Simulation summary

## W4Se5Te3 (P3m1, No. 156), -1.5% biaxial strain in the (0001) plane
PBE+D3(BJ) results
strain normal to the (0001) plane: 0.621 %

## Si5CGe4 (R3m, No. 160), +2% biaxial strain in the (0001) plane
PBEsol results
strain normal to the (0001) plane: -0.767 %

## Ta4CN (P31m, No. 157), -0.5% biaxial strain in the (0001) plane
PBEsol results
strain normal to the (0001) plane: 0.386 %

## Sc2GaN3 (P-3m1, No. 164), -0.75% biaxial strain in the (0001) plane
PBE results
strain normal to the (0001) plane: 0.331 %

## Ga4Se3S (P3m1), -1% biaxial strain in the (0001) plane
PBE+D3(BJ) results
strain normal to the (0001) plane: 0.619 %

## BiRuO3 (R3c, No. 161), +0.8% biaxial strain in the (0001) plane
PBE results
strain normal to the (0001) plane: -1.046 %

## PbZnSe2 (R-3m, No. 166), -2.4% biaxial strain in the (0001) plane
PBEsol results
strain normal to the (0001) plane: 2.335 %

## KBiTe2 (R-3m, No. 166), +1.6% biaxial strain in the (0001) plane
PBE results
strain normal to the (0001) plane: -1.368 %